First-principles data

According to r2SCAN, Ta4Pd (010) (space group Fmmm, No. 69) (film thickness 9.0 Å) has a density of states N(E) averaged over approximately EF ± 0.2 eV of 0.955 states/eV per atom.